With harmonic transition-state theory on r²SCAN+rVV10//rev-vdW-DF2, we obtain for Zn(C2H5)2* to Zn(C2H5)* + C2H5* conversion on an acac-precovered Mo(110) surface (2.3 acac per nm²) (1.75 nm² cell, acac: acetylacetonate) (remark: the same calculation in rev-vdW-DF2 missed its lab check on clean surfaces' barriers; the layer has a lower arrangement that the search missed; may be too fast, as any rise to the separated fragments isn't counted) a log10 of the reactive sticking probability at 300 °C, assuming no blocking by the layer of 0.0.
With harmonic transition-state theory on RPBE//rev-vdW-DF2, we obtain for the reaction AlH3(N(CH3)3)* → AlH2(N(CH3)3)* + H* on Al-terminated Al3Ti(110) precovered with 3.6 N(CH3)2 per nm² (1.4 nm² surface supercell) (remark: the layer rearranges into a higher form than its reference, and a lower one may exist; any barrier to entering the layer is left out; may be too fast, as any rise to the separated fragments isn't counted) a log10 of the reactive sticking probability at 300 °C, assuming no blocking by the layer of -14.8.